Relaxed structures from a DFT study of interstitial O near the interface of amorphous HfO2 on monolayer WS2

They can include metastable forms and reference structures, such as a clean host or a free molecule. Learned potentials proposed many of the starting structures, and made any amorphous part.

A periodic cell (H8Hf46O97S32W16), relaxed in r2SCAN+rVV10:
199
Lattice="12.6808 0 0 0 10.9819 0 0 0 19.6542" pbc="T T T"
S 7.733 1.171 1.446
S 1.354 1.17 1.49
S 4.527 1.162 1.499
S 10.904 1.166 1.507
S 2.936 3.917 1.516
S 6.128 3.925 1.467
S 9.32 3.909 1.48
S 12.488 3.91 1.498
S 4.516 6.65 1.539
S 1.383 6.651 1.51
S 7.712 6.652 1.486
S 10.901 6.653 1.481
S 2.966 9.376 1.487
S 6.131 9.357 1.492
S 9.317 9.41 1.523
S 12.492 9.405 1.493
W 2.919 0.22 3.043
W 6.165 0.221 3.01
W 9.296 0.268 3.05
W 4.547 3.028 3.047
W 7.713 2.998 3.022
W 9.303 5.743 3.039
W 12.478 0.244 3.073
W 1.376 2.986 3.084
W 10.897 3.005 3.059
W 2.95 5.731 3.094
W 6.137 5.735 3.059
W 12.478 5.741 3.063
W 1.387 8.478 3.067
W 4.546 8.483 3.078
W 7.71 8.472 3.061
W 10.912 8.478 3.051
S 4.553 1.135 4.475
S 1.37 1.147 4.64
S 7.697 1.176 4.596
S 10.868 1.176 4.621
S 6.145 3.901 4.614
S 9.292 3.914 4.602
S 12.473 3.921 4.63
S 4.559 6.648 4.642
S 7.726 6.648 4.619
S 10.877 6.647 4.609
S 1.371 6.656 4.649
S 2.962 9.397 4.64
S 6.141 9.409 4.629
S 9.31 9.391 4.593
S 12.483 9.389 4.62
S 2.972 3.896 4.654
O 4.631 1.052 5.949
H 8.971 10.116 6.707
H 11.178 7.512 7.061
H 8.978 3.461 7.177
O 2.409 2.15 7.259
O 11.994 2.623 7.335
O 11.866 10.703 7.259
O 12.083 7.582 7.39
O 9.108 10.817 7.353
H 6.244 5.503 7.452
Hf 10.678 1.226 7.553
O 1.541 4.832 7.625
O 6.667 6.372 7.567
O 3.601 6.684 7.652
O 5.285 3.942 7.813
O 4.294 9.857 7.849
O 8.896 2.869 7.944
O 1.884 9.849 7.965
Hf 3.088 0.614 8.298
Hf 3.544 4.782 8.292
O 5.115 1.174 8.439
Hf 0.961 2.922 8.371
O 10.985 5.042 8.363
Hf 12.638 9.357 8.427
O 7.529 9.03 8.504
Hf 0.07 5.897 8.586
Hf 6.548 2.663 8.697
Hf 3.23 8.292 8.655
Hf 5.944 10.272 8.894
O 1.265 7.586 9.073
O 7.479 0.742 9.269
O 0.978 1.177 9.314
Hf 7.168 7.097 9.285
O 9.084 6.494 9.44
O 10.671 8.905 9.431
Hf 9.061 10.111 9.428
O 10.44 0.771 9.454
O 2.937 3.262 9.61
O 7.436 4.484 9.585
Hf 9.573 4.458 9.632
O 5.265 8.149 9.609
O 0.568 4.342 9.932
O 3.672 5.619 10.174
O 3.125 0.229 10.316
O 0.417 9.766 10.383
O 12.155 6.615 10.468
O 5.929 2.621 10.571
O 11.103 3.254 10.594
O 3.024 8.351 10.79
O 5.784 10.629 10.831
O 8.409 8.601 10.874
O 8.541 2.727 11.025
Hf 10.182 7.417 10.961
O 6.473 6.3 11.13
Hf 1.145 0.592 11.202
Hf 0.854 7.997 11.201
O 8.854 0.01 11.337
Hf 10.29 1.631 11.335
Hf 4.585 7.031 11.33
O 10.223 5.4 11.401
Hf 7.086 1.142 11.456
Hf 2.908 4.069 11.461
Hf 6.819 4.243 11.587
Hf 12.168 4.744 11.659
Hf 4.007 10.258 11.867
O 1.488 5.516 11.987
O 1.765 2.373 12.115
O 12.02 0.829 12.223
O 11.609 8.333 12.152
O 4.854 4.343 12.303
O 5.202 8.672 12.514
O 2.051 10.317 12.517
Hf 8.238 9.37 12.785
O 9.257 7.466 13.014
O 4.516 0.7 13.068
O 6.838 2.517 13.068
O 8.181 4.756 13.06
O 1.485 7.962 13.062
O 3.735 6.627 13.179
O 7.127 10.959 13.217
O 9.788 1.774 13.317
O 12.285 3.652 13.393
O 9.935 9.906 13.546
O 2.763 4.103 13.703
O 12.171 6.225 13.671
Hf 1.771 6.15 14.015
Hf 11.04 8.016 14.082
Hf 11.161 0.439 14.16
Hf 1.313 2.67 14.163
O 6.006 6.035 14.223
Hf 8.521 3.095 14.307
Hf 8.04 6.365 14.416
Hf 5.013 7.834 14.363
O 7.172 8.398 14.42
Hf 1.592 9.531 14.407
Hf 5.876 0.972 14.469
Hf 4.621 4.551 14.464
O 12.234 9.663 14.584
O 1.705 0.623 14.697
O 3.541 9.175 14.87
O 4.772 2.59 15.157
Hf 11.55 4.857 15.193
O 9.981 6.246 15.156
O 0.926 4.643 15.348
O 12.43 1.839 15.376
O 1.358 7.611 15.407
O 10.171 3.348 15.49
O 7.801 4.607 15.537
O 3.421 5.901 15.508
O 7.503 1.877 15.565
O 5.693 10.378 15.686
O 10.165 0.624 15.835
O 9.9 8.791 15.895
O 2.257 2.679 16.136
O 11.969 6.638 16.425
O 5.237 7.882 16.397
O 7.84 7.008 16.495
O 5.279 4.583 16.633
Hf 7.074 8.977 16.609
Hf 1.269 0.804 16.744
O 1.628 9.753 16.676
Hf 3.884 9.595 16.875
Hf 11.207 2.174 17.064
Hf 4.223 2.55 17.122
Hf 10.148 7.189 17.125
O 11.815 4.174 17.188
O 8.064 10.616 17.185
O 3.331 0.617 17.328
Hf 1.216 4.07 17.316
Hf 0.81 7.812 17.267
O 12.053 0.206 17.439
Hf 7.19 5.152 17.35
Hf 10.239 10.261 17.368
Hf 7.732 1.643 17.53
Hf 3.797 6.075 17.472
O 3.059 7.997 17.836
O 1.612 6.011 17.872
O 5.785 1.652 17.955
O 0.539 2.299 18.043
O 11.571 8.541 17.961
O 3.24 4.09 18.082
O 9.73 1.369 18.223
O 7.808 3.522 18.183
O 5.639 9.551 18.164
O 9.167 5.73 18.25
O 8.906 8.583 18.253
O 5.679 6.201 18.531
H 5.824 10.441 18.506
H 9.547 4.932 18.637
H 5.842 7.037 18.984
H 8.8 8.458 19.202

A periodic cell (H8Hf46O97S32W16, charge -2), relaxed in r2SCAN+rVV10:
199
Lattice="12.6808 0 0 0 10.9819 0 0 0 19.6542" pbc="T T T"
S 1.495 1.322 1.512
S 4.634 1.328 1.522
S 7.799 1.318 1.458
S 11.015 1.327 1.485
S 9.412 4.05 1.476
S 3.065 4.068 1.547
S 6.212 4.066 1.497
S 12.6 4.06 1.494
S 1.499 6.811 1.51
S 7.801 6.807 1.483
S 11.003 6.795 1.463
S 3.082 9.569 1.522
S 6.223 9.555 1.524
S 9.42 9.563 1.484
S 12.608 9.559 1.473
S 4.622 6.83 1.553
W 9.404 0.414 3.016
W 7.816 3.146 3.036
W 9.401 5.888 3.025
W 11.015 8.633 3.02
W 3.062 0.409 3.095
W 6.238 0.408 3.064
W 12.582 0.396 3.057
W 1.478 3.144 3.093
W 4.655 3.154 3.094
W 10.997 3.156 3.052
W 3.062 5.897 3.105
W 6.232 5.895 3.066
W 12.583 5.893 3.052
W 1.489 8.641 3.066
W 4.652 8.65 3.104
W 7.822 8.636 3.05
S 1.451 1.305 4.641
S 7.841 1.314 4.586
S 10.968 1.316 4.607
S 6.261 4.069 4.628
S 9.397 4.065 4.606
S 12.562 4.078 4.629
S 1.466 6.815 4.646
S 7.835 6.807 4.61
S 10.974 6.804 4.581
S 12.577 9.542 4.604
S 6.261 9.563 4.646
S 9.427 9.55 4.569
S 4.663 1.32 4.656
S 3.068 4.061 4.669
S 4.667 6.807 4.659
S 3.057 9.556 4.659
H 9.232 10.187 6.726
O 7.372 2.607 6.927
H 11.314 7.388 6.967
O 2.451 1.968 7.225
O 12.197 2.515 7.226
H 8.315 2.628 7.216
H 6.239 5.47 7.35
O 11.874 10.596 7.269
O 12.181 7.498 7.375
O 9.185 10.869 7.407
O 6.605 6.351 7.535
O 3.521 6.754 7.54
O 1.523 4.778 7.578
Hf 10.765 1.278 7.705
O 5.08 4.023 7.668
O 4.251 9.761 7.866
O 1.847 9.73 8.036
O 9.543 2.769 8.24
O 5.009 1.054 8.315
Hf 1.067 2.856 8.326
Hf 3.462 4.903 8.25
Hf 3.001 0.459 8.356
O 11.066 5.041 8.415
Hf 6.243 2.675 8.515
O 7.515 8.99 8.473
Hf 12.557 9.284 8.456
Hf 0.105 5.849 8.625
Hf 3.212 8.223 8.741
Hf 5.927 10.211 8.89
Hf 7.153 7.067 9.239
O 1.274 7.509 9.179
O 7.431 0.64 9.306
O 0.99 1.142 9.335
O 9.029 6.385 9.412
O 10.627 8.768 9.399
Hf 9.064 10.075 9.43
O 3 3.261 9.541
O 7.406 4.312 9.503
Hf 9.563 4.286 9.528
O 10.598 0.567 9.584
O 5.238 8.07 9.634
O 0.703 4.278 10.01
O 3.526 5.713 10.119
O 3.074 0.161 10.37
O 0.371 9.707 10.423
O 12.121 6.543 10.495
O 5.867 2.546 10.591
O 11.151 3.166 10.617
O 5.689 10.577 10.817
Hf 10.122 7.293 10.926
O 3.024 8.297 10.909
O 8.375 8.536 10.851
O 8.531 2.675 11.114
O 6.481 6.214 11.055
Hf 1.086 0.521 11.229
Hf 0.814 7.93 11.245
O 8.837 10.926 11.346
Hf 7.036 1.093 11.383
Hf 10.263 1.572 11.353
Hf 2.735 4.066 11.357
O 10.193 5.306 11.417
Hf 4.593 6.886 11.393
Hf 6.791 4.154 11.495
Hf 12.114 4.686 11.657
Hf 3.956 10.133 11.876
O 1.422 5.564 12.014
O 1.7 2.346 12.094
O 11.538 8.26 12.149
O 4.766 4.486 12.186
O 11.996 0.785 12.295
O 5.247 8.583 12.498
O 1.993 10.269 12.551
Hf 8.195 9.323 12.755
O 9.194 7.406 13.003
O 4.416 0.557 13.14
O 6.75 2.472 13.073
O 8.101 4.714 13.05
O 1.412 7.931 13.121
O 7.064 10.908 13.171
O 3.692 6.632 13.269
O 9.757 1.705 13.352
O 12.241 3.627 13.415
O 9.877 9.851 13.567
O 2.706 4.069 13.651
O 12.13 6.199 13.731
Hf 1.719 6.112 14.044
Hf 10.977 7.97 14.064
Hf 11.112 0.377 14.19
Hf 1.263 2.634 14.154
O 5.959 6.021 14.229
Hf 8.464 3.045 14.263
Hf 5.83 0.92 14.433
Hf 4.562 4.534 14.4
Hf 7.999 6.306 14.404
Hf 5.015 7.845 14.377
O 7.166 8.361 14.442
Hf 1.542 9.489 14.44
O 12.18 9.595 14.613
O 1.647 0.579 14.711
O 3.499 9.13 14.888
O 4.73 2.571 15.106
Hf 11.498 4.813 15.217
O 9.942 6.223 15.169
O 12.384 1.799 15.387
O 0.878 4.587 15.357
O 7.475 1.82 15.546
O 10.117 3.309 15.493
O 7.77 4.554 15.527
O 3.339 5.766 15.543
O 1.331 7.559 15.459
O 5.679 10.303 15.669
O 10.118 0.575 15.871
O 9.83 8.763 15.938
O 2.222 2.638 16.125
O 5.203 7.824 16.415
O 11.93 6.567 16.496
O 7.798 6.951 16.507
O 5.252 4.53 16.625
Hf 7.058 8.926 16.617
O 1.592 9.712 16.709
Hf 1.24 0.766 16.753
Hf 3.855 9.546 16.888
Hf 11.167 2.127 17.071
Hf 4.2 2.527 17.077
Hf 10.104 7.153 17.14
O 11.778 4.114 17.203
O 8.024 10.566 17.235
O 3.311 0.576 17.306
Hf 1.185 4.024 17.321
Hf 7.156 5.095 17.339
Hf 0.773 7.759 17.305
Hf 10.203 10.22 17.414
O 12.02 0.168 17.454
Hf 7.706 1.601 17.506
Hf 3.764 6.016 17.476
O 3.027 7.945 17.849
O 5.757 1.621 17.907
O 1.58 5.955 17.909
O 11.531 8.514 17.98
O 0.519 2.255 18.052
O 3.211 4.03 18.082
O 9.698 1.325 18.243
O 7.791 3.473 18.176
O 5.607 9.496 18.171
O 9.13 5.686 18.258
O 8.861 8.524 18.294
O 5.642 6.117 18.54
H 5.806 10.374 18.53
H 9.508 4.892 18.654
H 5.805 6.935 19.024
H 8.719 8.331 19.226

A periodic cell (H8Hf46O97S32W16, charge -1, net moment 1 μB), relaxed in r2SCAN+rVV10:
199
Lattice="12.6808 0 0 0 10.9819 0 0 0 19.6542" pbc="T T T"
S 7.534 1.547 1.536
S 1.21 7.021 1.523
S 4.372 7.044 1.545
S 7.552 7.037 1.535
S 10.714 7.011 1.525
S 2.806 9.794 1.532
S 12.311 9.789 1.515
S 1.201 1.542 1.557
S 4.382 1.544 1.568
S 10.693 1.537 1.617
S 2.787 4.272 1.565
S 5.972 4.266 1.566
S 9.133 4.254 1.592
S 12.294 4.261 1.564
S 5.966 9.813 1.577
S 9.133 9.833 1.564
W 2.782 0.628 3.121
W 12.317 0.605 3.123
W 1.203 3.364 3.137
W 4.376 3.372 3.126
W 2.797 6.116 3.104
W 5.964 6.129 3.1
W 9.127 6.12 3.108
W 12.308 6.112 3.099
W 1.217 8.857 3.077
W 4.375 8.87 3.111
W 7.55 8.866 3.104
W 10.736 8.852 3.074
W 5.985 0.66 3.155
W 9.062 0.657 3.166
W 7.538 3.332 3.153
W 10.722 3.372 3.164
S 10.714 7.034 4.647
S 12.319 9.735 4.634
S 1.196 1.525 4.686
S 4.357 1.545 4.698
S 10.713 1.515 4.718
S 2.803 4.296 4.688
S 5.953 4.316 4.68
S 9.126 4.305 4.71
S 12.315 4.31 4.699
S 1.219 7.035 4.656
S 4.383 7.038 4.663
S 7.545 7.043 4.663
S 9.144 9.738 4.654
S 2.785 9.77 4.668
S 5.967 9.768 4.693
S 7.472 1.583 4.785
O 7.257 1.704 6.359
H 11.337 7.347 6.977
H 8.42 0.195 7.061
O 2.519 1.924 7.236
H 9.283 3.316 7.221
O 12.176 2.56 7.341
O 11.979 10.581 7.326
O 9.265 10.8 7.347
H 6.335 5.361 7.417
O 12.202 7.42 7.403
Hf 10.862 1.163 7.618
O 1.64 4.699 7.634
O 6.706 6.249 7.557
O 3.671 6.586 7.584
O 5.332 3.82 7.736
O 4.332 9.684 7.838
O 9.249 2.764 8.02
O 1.942 9.659 8.017
Hf 3.638 4.709 8.243
Hf 3.114 0.404 8.333
O 5.147 0.993 8.302
Hf 1.137 2.785 8.371
O 11.091 4.922 8.403
Hf 6.598 2.479 8.473
O 7.595 8.931 8.463
Hf 0.005 9.189 8.461
Hf 0.164 5.75 8.601
Hf 3.303 8.117 8.695
Hf 5.991 10.123 8.869
O 1.353 7.416 9.125
O 7.536 0.591 9.21
Hf 7.239 7.01 9.243
O 1.075 1.044 9.33
O 9.131 6.343 9.436
O 10.729 8.76 9.416
Hf 9.15 10.012 9.386
O 10.588 0.616 9.508
O 7.522 4.269 9.475
O 3.065 3.151 9.556
Hf 9.637 4.311 9.622
O 5.327 8.012 9.612
O 0.747 4.199 10.01
O 3.66 5.572 10.106
O 3.187 0.082 10.339
O 6.008 2.463 10.443
O 0.484 9.609 10.411
O 12.196 6.476 10.46
O 11.198 3.128 10.6
O 8.463 8.482 10.839
O 5.822 10.511 10.798
Hf 10.224 7.279 10.949
O 3.107 8.2 10.853
O 8.625 2.611 11.033
O 6.554 6.141 11.039
Hf 1.194 0.441 11.225
Hf 0.92 7.824 11.23
Hf 10.357 1.512 11.343
O 8.909 10.873 11.3
Hf 7.136 1.028 11.381
Hf 2.845 3.987 11.372
O 10.273 5.268 11.421
Hf 4.665 6.823 11.366
Hf 6.85 4.082 11.472
Hf 12.207 4.63 11.666
Hf 4.064 10.073 11.856
O 1.515 5.501 11.986
O 1.801 2.26 12.087
O 11.653 8.189 12.147
O 4.863 4.346 12.18
O 12.082 0.706 12.251
O 5.323 8.513 12.477
O 2.114 10.193 12.533
Hf 8.276 9.257 12.75
O 6.844 2.4 12.999
O 8.169 4.643 13.016
O 9.292 7.346 12.991
O 4.533 0.514 13.085
O 1.518 7.861 13.099
O 3.785 6.54 13.231
O 7.166 10.851 13.167
O 9.831 1.645 13.322
O 12.333 3.547 13.389
O 9.969 9.785 13.535
O 2.792 4.005 13.64
O 12.214 6.119 13.697
Hf 1.808 6.045 14.037
Hf 1.357 2.561 14.146
Hf 11.07 7.904 14.074
Hf 11.198 0.315 14.173
O 6.045 5.946 14.208
Hf 8.548 2.989 14.255
Hf 5.915 0.848 14.429
Hf 4.648 4.468 14.414
Hf 8.085 6.242 14.39
Hf 5.095 7.764 14.361
O 7.244 8.288 14.417
Hf 1.634 9.42 14.425
O 12.271 9.541 14.583
O 1.74 0.512 14.689
O 3.588 9.058 14.869
O 4.82 2.498 15.093
Hf 11.583 4.748 15.205
O 10.025 6.154 15.153
O 0.963 4.521 15.34
O 12.469 1.73 15.362
O 1.402 7.495 15.435
O 7.552 1.758 15.514
O 10.2 3.243 15.461
O 7.849 4.498 15.509
O 3.426 5.722 15.526
O 5.755 10.236 15.651
O 10.202 0.509 15.843
O 9.947 8.689 15.916
O 2.307 2.571 16.108
O 5.284 7.753 16.393
O 12.013 6.503 16.468
O 7.891 6.899 16.498
O 5.33 4.475 16.599
Hf 7.129 8.859 16.613
Hf 1.326 0.697 16.735
O 1.679 9.645 16.682
Hf 3.938 9.476 16.875
Hf 11.253 2.058 17.054
Hf 4.282 2.453 17.073
Hf 10.197 7.088 17.141
O 11.859 4.048 17.18
O 8.111 10.495 17.188
O 3.393 0.508 17.289
Hf 1.27 3.957 17.307
Hf 7.235 5.04 17.333
Hf 0.861 7.694 17.296
O 12.107 0.1 17.426
Hf 10.293 10.155 17.398
Hf 7.788 1.532 17.485
Hf 3.844 5.951 17.476
O 3.103 7.88 17.827
O 5.843 1.548 17.881
O 1.664 5.886 17.896
O 0.596 2.188 18.025
O 11.639 8.442 17.964
O 7.874 3.408 18.136
O 3.294 3.959 18.067
O 9.78 1.246 18.213
O 5.696 9.407 18.157
O 9.194 5.636 18.257
O 8.997 8.487 18.305
O 5.705 6.033 18.546
H 5.893 10.259 18.573
H 9.559 4.858 18.695
H 5.872 6.782 19.13
H 8.876 8.315 19.245

A periodic cell (H8Hf46O97S32W16, charge -2), relaxed in r2SCAN+rVV10:
199
Lattice="12.6808 0 0 0 10.9819 0 0 0 19.6542" pbc="T T T"
S 7.883 1.253 1.446
S 1.588 1.26 1.498
S 4.721 1.268 1.519
S 11.103 1.261 1.462
S 0.011 4.003 1.478
S 3.159 4.01 1.547
S 6.294 4.012 1.498
S 9.498 3.994 1.457
S 1.592 6.749 1.508
S 11.088 6.738 1.456
S 7.883 6.752 1.49
S 0.014 9.49 1.465
S 3.173 9.504 1.521
S 6.314 9.486 1.527
S 9.505 9.494 1.476
S 4.711 6.769 1.567
W 9.499 0.343 3.001
W 12.67 0.334 3.037
W 7.908 3.087 3.019
W 11.086 3.094 3.029
W 9.489 5.827 3.018
W 12.67 5.833 3.041
W 11.093 8.576 3.017
W 3.149 0.347 3.088
W 6.323 0.344 3.057
W 1.566 3.083 3.08
W 4.743 3.091 3.096
W 3.148 5.836 3.111
W 6.321 5.834 3.076
W 1.576 8.579 3.063
W 4.741 8.589 3.111
W 7.919 8.581 3.061
S 1.532 1.243 4.625
S 7.939 1.25 4.553
S 11.059 1.256 4.583
S 6.357 3.998 4.629
S 9.492 3.999 4.59
S 12.646 4.014 4.612
S 7.931 6.746 4.616
S 11.061 6.743 4.572
S 1.546 6.755 4.643
S 9.52 9.504 4.592
S 12.66 9.485 4.594
S 4.75 1.254 4.653
S 3.15 3.996 4.668
S 4.753 6.746 4.668
S 3.139 9.497 4.658
S 6.352 9.506 4.65
H 11.273 7.362 6.988
H 7.832 1.305 7.117
O 7.369 2.17 7.058
O 2.428 1.957 7.212
O 12.173 2.575 7.225
O 11.961 10.596 7.253
O 9.192 0.049 7.444
H 6.233 5.5 7.393
O 12.149 7.471 7.38
O 3.522 6.76 7.519
O 5.12 4.027 7.637
O 1.528 4.791 7.584
O 6.591 6.383 7.582
Hf 10.817 1.185 7.677
H 8.671 2.731 7.694
O 4.216 9.757 7.869
O 1.823 9.697 8.036
O 9.546 2.861 8.157
Hf 3.48 4.908 8.219
Hf 1.055 2.865 8.299
Hf 2.935 0.437 8.356
O 4.922 1.055 8.382
O 11.043 5.057 8.455
O 7.449 9.054 8.455
Hf 12.535 9.244 8.465
Hf 6.165 2.644 8.58
Hf 0.097 5.844 8.634
Hf 3.195 8.208 8.744
Hf 5.854 10.219 8.938
O 1.255 7.503 9.173
O 7.348 0.678 9.331
O 0.988 1.156 9.329
Hf 7.133 7.162 9.261
Hf 9.035 10.19 9.271
O 8.987 6.395 9.423
O 10.581 8.809 9.366
O 3.013 3.287 9.518
O 7.402 4.241 9.482
O 10.648 0.619 9.586
Hf 9.543 4.366 9.589
O 5.206 8.108 9.658
O 0.698 4.275 10.032
O 3.504 5.741 10.081
O 3.042 0.13 10.373
O 0.353 9.702 10.415
O 12.101 6.567 10.484
O 5.809 2.55 10.618
O 11.101 3.21 10.632
O 8.318 8.539 10.834
Hf 10.092 7.37 10.904
O 2.992 8.283 10.926
O 5.663 10.592 10.87
O 6.455 6.208 11.021
O 8.505 2.69 11.129
Hf 1.059 0.52 11.224
Hf 2.68 4.076 11.326
Hf 0.806 7.928 11.254
O 8.815 10.951 11.299
Hf 7.022 1.104 11.409
Hf 10.243 1.581 11.356
O 10.166 5.366 11.418
Hf 4.563 6.865 11.407
Hf 6.761 4.164 11.491
Hf 12.084 4.724 11.67
Hf 3.923 10.123 11.892
O 1.4 5.602 12.002
O 1.688 2.348 12.082
O 11.518 8.279 12.142
O 4.731 4.537 12.163
O 11.978 0.804 12.298
O 5.223 8.573 12.493
O 1.955 10.276 12.558
Hf 8.171 9.344 12.723
O 8.072 4.733 13.036
O 9.168 7.437 12.995
O 6.71 2.5 13.076
O 1.379 7.944 13.135
O 4.385 0.54 13.166
O 7.063 10.936 13.187
O 3.664 6.643 13.286
O 9.733 1.718 13.354
O 12.224 3.641 13.405
O 9.858 9.869 13.543
O 2.677 4.084 13.634
O 12.1 6.206 13.713
Hf 1.694 6.124 14.047
Hf 1.242 2.643 14.147
Hf 10.948 7.988 14.054
Hf 11.088 0.388 14.19
O 5.934 6.034 14.22
Hf 8.438 3.062 14.258
Hf 5.802 0.932 14.442
Hf 4.531 4.552 14.393
Hf 7.976 6.328 14.392
Hf 4.997 7.862 14.38
O 7.141 8.378 14.433
Hf 1.515 9.501 14.45
O 12.152 9.606 14.616
O 1.623 0.592 14.713
O 3.476 9.141 14.888
O 4.701 2.588 15.098
Hf 11.473 4.829 15.215
O 9.918 6.242 15.155
O 12.361 1.818 15.381
O 0.851 4.6 15.353
O 7.452 1.84 15.544
O 10.092 3.328 15.486
O 7.748 4.574 15.514
O 3.308 5.765 15.548
O 1.311 7.568 15.465
O 5.656 10.314 15.673
O 10.094 0.593 15.867
O 9.799 8.783 15.929
O 2.198 2.655 16.12
O 5.183 7.836 16.416
O 11.902 6.585 16.487
O 7.777 6.965 16.496
O 5.23 4.543 16.618
Hf 7.041 8.941 16.615
O 1.569 9.725 16.712
Hf 1.219 0.781 16.753
Hf 3.835 9.559 16.89
Hf 11.145 2.143 17.067
Hf 4.176 2.547 17.072
Hf 10.076 7.171 17.13
O 11.754 4.13 17.2
O 8.002 10.584 17.228
O 3.29 0.591 17.301
Hf 1.161 4.04 17.317
Hf 7.137 5.108 17.329
Hf 0.746 7.773 17.308
O 11.998 0.182 17.446
Hf 10.178 10.237 17.411
Hf 7.685 1.617 17.503
Hf 3.742 6.028 17.476
O 3.005 7.956 17.848
O 5.735 1.642 17.898
O 1.551 5.97 17.908
O 0.495 2.27 18.047
O 11.498 8.529 17.974
O 3.185 4.047 18.08
O 9.679 1.338 18.239
O 7.777 3.489 18.167
O 9.111 5.7 18.245
O 5.586 9.507 18.173
O 8.823 8.538 18.283
O 5.626 6.127 18.529
H 5.786 10.382 18.54
H 9.49 4.91 18.648
H 5.788 6.941 19.02
H 8.684 8.352 19.217
